According to r²SCAN with a full core hole, an O atom (neighbours Ga at 1.86 Å (which has 4 O), Zn at 2.07 Å (5 O), Zn at 2.09 Å (4 O), In at 2.25 Å (5 O)) in amorphous indium gallium zinc oxide with an atomic ratio of In:Ga:Zn = 1:1:4 (defect-free, quenched sample 5, 1 eV broadening, energy scale calibrated to ZnO's measured peak) (remark: such values missed their lab check; a learned potential made the glass) has an oxygen K-edge photoabsorption onset (defined by σ reaching 0.25 Mb) of 532.09 eV, an O K-edge XAS centroid (528–548 eV) of 538.68 eV, an O K-edge XANES peak energy (peak 1 of 3) of 533.8 eV, a photon energy of O K-edge absorption peak 2 of 3 of 542.2 eV and an O K-edge absorption peak energy (3rd of 3 peaks) of 547.2 eV.

According to LAK with a full core hole on r²SCAN geometries, an O atom (neighbours Ga at 1.84 Å (which has 4 O), In at 2.12 Å (4 O), In at 2.16 Å (5 O)) in melt-quenched amorphous InGaZnO4 (quench rate 270 K/ps) (defect-free, quenched sample 7, 1 eV broadening, energy scale calibrated to ZnO's measured peak) (remark: such values missed their lab check; a learned potential made the glass) has an oxygen K-edge photoabsorption onset (defined by σ reaching 0.25 Mb) of 531.81 eV, an O K-edge XAS centroid (528–548 eV) of 538.30 eV, an O K-edge XANES peak energy (peak 1 of 5) of 534.0 eV, a photon energy of O K-edge absorption peak 2 of 5 of 535.9 eV, an O K-edge absorption peak energy (3rd of 5 peaks) of 537.3 eV and a photon energy of the 4th of 5 absorption maxima at the oxygen K edge of 540.6 eV.

At the LAK with a full core hole on r²SCAN geometries level, an O atom (of a hydroxyl; neighbours Zn at 1.95 Å (which has 4 O), Zn at 1.95 Å (4 O), Zn at 2.35 Å (4 O); H at 0.970 Å; 0.97 Å from the defect) at interstitial H (charge +1; as a hydroxyl; nearest metals Zn at 2.3 Å, Zn at 2.4 Å, Zn at 2.5 Å, Zn at 2.8 Å and Zn at 3.2 Å) in amorphous Ga-Zn mixed oxide with a molar Ga-to-Zn ratio of 1:1 (1 eV broadening, energy scale calibrated to ZnO's measured peak) (remark: such values missed their lab check; a learned potential made the glass) shows an oxygen K-edge photoabsorption onset (defined by σ reaching 0.25 Mb) of 533.59 eV, an O K-edge XAS centroid (528–548 eV) of 539.20 eV, an O K-edge XANES peak energy (peak 1 of 2) of 536.7 eV and a photon energy of O K-edge absorption peak 2 of 2 of 547.2 eV.

According to r²SCAN with a full core hole, an O atom (neighbours Ga at 1.89 Å (which has 4 O), In at 2.09 Å (5 O), In at 2.11 Å (5 O)) in amorphous indium gallium zinc oxide with an atomic ratio of In:Ga:Zn = 2:1:1 (defect-free, quenched sample 6, 1 eV broadening, energy scale calibrated to ZnO's measured peak) (remark: such values missed their lab check; a learned potential made the glass) has an oxygen K-edge photoabsorption onset (defined by σ reaching 0.25 Mb) of 531.82 eV, an O K-edge XAS centroid (528–548 eV) of 538.55 eV, an O K-edge XANES peak energy (peak 1 of 2) of 533.0 eV and a photon energy of O K-edge absorption peak 2 of 2 of 537.9 eV.

At the r²SCAN with half a core hole level, an O atom (neighbours Zn at 2.01 Å (which has 4 O), Zn at 2.01 Å (4 O), Zn at 2.04 Å (4 O), In at 2.21 Å (6 O)) in amorphous In-Zn mixed oxide with a molar In-to-Zn ratio of 1:2 (defect-free, quenched sample 7, 1 eV broadening, energy scale calibrated to ZnO's measured peak) (remark: such values missed their lab check; a learned potential made the glass) shows an oxygen K-edge photoabsorption onset (defined by σ reaching 0.25 Mb) of 531.90 eV, an O K-edge XAS centroid (528–548 eV) of 538.25 eV and an energy of the absorption maximum in the single-peaked O K-edge spectrum of 535.3 eV.

According to r²SCAN with a full core hole, an O atom (neighbours In at 2.08 Å (which has 4 O), In at 2.10 Å (6 O), In at 2.11 Å (5 O), In at 2.23 Å (6 O); 2.82 Å from the defect) at an O vacancy (charge +2; the missing O was bonded to 4 In; nearest metals In at 2.4 Å, In at 2.6 Å, In at 2.6 Å, In at 2.7 Å and Ga at 3.8 Å) in amorphous indium gallium zinc oxide with an atomic ratio of In:Ga:Zn = 3:2:1 (1 eV broadening, energy scale calibrated to ZnO's measured peak) (remark: such values missed their lab check; a learned potential made the glass) has an oxygen K-edge photoabsorption onset (defined by σ reaching 0.25 Mb) of 531.73 eV, an O K-edge XAS centroid (528–548 eV) of 538.66 eV, an O K-edge XANES peak energy (peak 1 of 4) of 534.2 eV, a photon energy of O K-edge absorption peak 2 of 4 of 536.1 eV, an O K-edge absorption peak energy (3rd of 4 peaks) of 537.4 eV and a photon energy of the 4th of 4 absorption maxima at the oxygen K edge of 540.3 eV.

At the LAK with a full core hole on r²SCAN geometries level, an O atom (neighbours Ga at 1.88 Å (which has 5 O), Ga at 1.89 Å (4 O), Zn at 2.10 Å (4 O), Zn at 2.12 Å (6 O)) in amorphous indium gallium zinc oxide with an atomic ratio of In:Ga:Zn = 2:3:1 (defect-free, quenched sample 1, 1 eV broadening, energy scale calibrated to ZnO's measured peak) (remark: such values missed their lab check; a learned potential made the glass) shows an oxygen K-edge photoabsorption onset (defined by σ reaching 0.25 Mb) of 532.25 eV, an O K-edge XAS centroid (528–548 eV) of 538.85 eV, an O K-edge XANES peak energy (peak 1 of 4) of 534.6 eV, a photon energy of O K-edge absorption peak 2 of 4 of 538.0 eV, an O K-edge absorption peak energy (3rd of 4 peaks) of 540.3 eV and a photon energy of the 4th of 4 absorption maxima at the oxygen K edge of 545.2 eV.

According to r²SCAN with a full core hole, an O atom (neighbours In at 2.09 Å (which has 6 O), In at 2.17 Å (6 O), In at 2.22 Å (6 O)) in amorphous In-Ga mixed oxide with a molar In-to-Ga ratio of 2:1 (defect-free, quenched sample 8, 1 eV broadening, energy scale calibrated to ZnO's measured peak) (remark: such values missed their lab check; a learned potential made the glass) has an oxygen K-edge photoabsorption onset (defined by σ reaching 0.25 Mb) of 530.52 eV, an O K-edge XAS centroid (528–548 eV) of 538.12 eV, an O K-edge XANES peak energy (peak 1 of 3) of 532.2 eV, a photon energy of O K-edge absorption peak 2 of 3 of 537.0 eV and an O K-edge absorption peak energy (3rd of 3 peaks) of 544.1 eV.

According to r²SCAN with a full core hole, an O atom (neighbours Ga at 1.81 Å (which has 4 O), Zn at 1.94 Å (4 O), Zn at 2.02 Å (4 O), Zn at 2.21 Å (4 O)) in amorphous Ga-Zn mixed oxide with a molar Ga-to-Zn ratio of 1:2 (defect-free, quenched sample 4, 1 eV broadening, energy scale calibrated to ZnO's measured peak) (remark: such values missed their lab check; a learned potential made the glass) has an oxygen K-edge photoabsorption onset (defined by σ reaching 0.25 Mb) of 532.24 eV, an O K-edge XAS centroid (528–548 eV) of 538.70 eV, an O K-edge XANES peak energy (peak 1 of 3) of 535.1 eV, a photon energy of O K-edge absorption peak 2 of 3 of 537.4 eV and an O K-edge absorption peak energy (3rd of 3 peaks) of 541.8 eV.

At the r²SCAN with half a core hole level, an O atom (neighbours Ga at 1.84 Å (which has 4 O), Ga at 1.89 Å (4 O), Ga at 1.92 Å (4 O); 2.33 Å from the defect) at an O vacancy (charge +2; the missing O was bonded to 3 Ga; nearest metals Ga at 1.9 Å, Ga at 2.2 Å, Ga at 2.3 Å, Ga at 3.0 Å and Ga at 3.5 Å) in amorphous Ga-Zn oxide (Ga:Zn = 5:1) (1 eV broadening, energy scale calibrated to ZnO's measured peak) (remark: such values missed their lab check; a learned potential made the glass) shows an oxygen K-edge photoabsorption onset (defined by σ reaching 0.25 Mb) of 533.24 eV, an O K-edge XAS centroid (528–548 eV) of 539.36 eV, an O K-edge XANES peak energy (peak 1 of 2) of 535.9 eV and a photon energy of O K-edge absorption peak 2 of 2 of 546.3 eV.

At the r²SCAN with half a core hole level, an O atom (neighbours Ga at 1.82 Å (which has 4 O), Ga at 1.85 Å (4 O), Zn at 1.97 Å (4 O)) in amorphous indium gallium zinc oxide with an atomic ratio of In:Ga:Zn = 1:2:1 (defect-free, quenched sample 5, 1 eV broadening, energy scale calibrated to ZnO's measured peak) (remark: such values missed their lab check; a learned potential made the glass) shows an oxygen K-edge photoabsorption onset (defined by σ reaching 0.25 Mb) of 532.74 eV, an O K-edge XAS centroid (528–548 eV) of 539.55 eV, an O K-edge XANES peak energy (peak 1 of 4) of 535.1 eV, a photon energy of O K-edge absorption peak 2 of 4 of 537.6 eV, an O K-edge absorption peak energy (3rd of 4 peaks) of 540.3 eV and a photon energy of the 4th of 4 absorption maxima at the oxygen K edge of 547.2 eV.

According to r²SCAN with a full core hole, an O atom (neighbours Zn at 1.97 Å (which has 4 O), In at 2.14 Å (5 O), Zn at 2.20 Å (4 O), In at 2.29 Å (6 O)) in amorphous indium gallium zinc oxide with an atomic ratio of In:Ga:Zn = 2:1:3 (defect-free, quenched sample 4, 1 eV broadening, energy scale calibrated to ZnO's measured peak) (remark: such values missed their lab check; a learned potential made the glass) has an oxygen K-edge photoabsorption onset (defined by σ reaching 0.25 Mb) of 531.17 eV, an O K-edge XAS centroid (528–548 eV) of 538.01 eV, an O K-edge XANES peak energy (peak 1 of 3) of 533.1 eV, a photon energy of O K-edge absorption peak 2 of 3 of 534.7 eV and an O K-edge absorption peak energy (3rd of 3 peaks) of 536.8 eV.

According to r²SCAN with half a core hole, an O atom (neighbours Ga at 1.84 Å (which has 4 O), Ga at 1.87 Å (4 O), Ga at 1.88 Å (4 O)) in amorphous In-Ga mixed oxide with a molar In-to-Ga ratio of 1:2 (defect-free, quenched sample 1, 1 eV broadening, energy scale calibrated to ZnO's measured peak) (remark: such values missed their lab check; a learned potential made the glass) has an oxygen K-edge photoabsorption onset (defined by σ reaching 0.25 Mb) of 533.57 eV, an O K-edge XAS centroid (528–548 eV) of 539.66 eV, an O K-edge XANES peak energy (peak 1 of 3) of 535.0 eV, a photon energy of O K-edge absorption peak 2 of 3 of 538.6 eV and an O K-edge absorption peak energy (3rd of 3 peaks) of 543.9 eV.

According to r²SCAN with half a core hole, an O atom (neighbours Ga at 1.87 Å (which has 4 O), Zn at 2.13 Å (5 O), Ga at 2.19 Å (5 O), In at 2.26 Å (6 O); 2.6 Å from the defect) at an O vacancy (charge +2; the missing O was bonded to 1 In and 2 Ga; nearest metals In at 2.2 Å, Ga at 2.4 Å, Ga at 2.8 Å, Ga at 2.9 Å and Zn at 3.0 Å) in amorphous In-Ga-Zn oxide (In:Ga:Zn = 1:3:2) (1 eV broadening, energy scale calibrated to ZnO's measured peak) (remark: such values missed their lab check; a learned potential made the glass) has an oxygen K-edge photoabsorption onset (defined by σ reaching 0.25 Mb) of 531.86 eV, an O K-edge XAS centroid (528–548 eV) of 538.99 eV, an O K-edge XANES peak energy (peak 1 of 4) of 533.7 eV, a photon energy of O K-edge absorption peak 2 of 4 of 536.9 eV, an O K-edge absorption peak energy (3rd of 4 peaks) of 540.6 eV and a photon energy of the 4th of 4 absorption maxima at the oxygen K edge of 542.8 eV.

According to r²SCAN with a full core hole, an O atom (neighbours Zn at 1.99 Å (which has 5 O), In at 2.18 Å (5 O), In at 2.24 Å (5 O), In at 2.26 Å (6 O)) in amorphous indium gallium zinc oxide with an atomic ratio of In:Ga:Zn = 2:1:2 (defect-free, quenched sample 6, 1 eV broadening, energy scale calibrated to ZnO's measured peak) (remark: such values missed their lab check; a learned potential made the glass) has an oxygen K-edge photoabsorption onset (defined by σ reaching 0.25 Mb) of 531.39 eV, an O K-edge XAS centroid (528–548 eV) of 538.37 eV, an O K-edge XANES peak energy (peak 1 of 4) of 533.4 eV, a photon energy of O K-edge absorption peak 2 of 4 of 539.7 eV, an O K-edge absorption peak energy (3rd of 4 peaks) of 543.6 eV and a photon energy of the 4th of 4 absorption maxima at the oxygen K edge of 546.8 eV.

According to r²SCAN with half a core hole, an O atom (neighbours Ga at 1.81 Å (which has 4 O), Ga at 1.84 Å (4 O), Ga at 2.03 Å (5 O)) in non-crystalline Ga2O3 (defect-free, quenched sample 7, 1 eV broadening, energy scale calibrated to ZnO's measured peak) (remark: such values missed their lab check; a learned potential made the glass) has an oxygen K-edge photoabsorption onset (defined by σ reaching 0.25 Mb) of 532.56 eV, an O K-edge XAS centroid (528–548 eV) of 539.59 eV, an O K-edge XANES peak energy (peak 1 of 4) of 535.0 eV, a photon energy of O K-edge absorption peak 2 of 4 of 539.1 eV, an O K-edge absorption peak energy (3rd of 4 peaks) of 542.3 eV and a photon energy of the 4th of 4 absorption maxima at the oxygen K edge of 547.3 eV.